DFT results

According to LDA, KYSn2O6 [Amm2] (at 5 GPa) has an average volume per atom of 12.3 Å³ per atom.
According to GGA-PBEsol, La4LuSc3O12 [P-1] has an average electron effective mass of 1.35 m₀.